Calculated properties

formula & symmetry & system & method & remark & result \\
\hline
SiGe4C3 & P-43m & - & PBE0 & doubtful: it includes the strain energy of another functional's geometry & energy of mixing from Si5C3 and Ge5C3 in the P-43m structure 56.32 meV/atom \\
wurtzite SiC & - & (10$\bar{1}$0) surface plane, 10.7-Å-thick slab passivated with hydrogen & DFT (r2SCAN) & - & electron affinity 2.02 eV \\
Co$_3$Ir & P$\bar{6}$m2, hexagonal & - & DFT (r2SCAN) & - & net moment 1.49 μB per atom \\
AlGa$_2$P$_3$ & P3m1, trigonal & neutral v$_\text{Al}$ center (site 2 of 2), 48-atom simulation cell, with respect to the elemental phases & SevenNet-l3i5+D3(BJ) (machine-learned potential) & - & defect formation energy 3.51 eV \\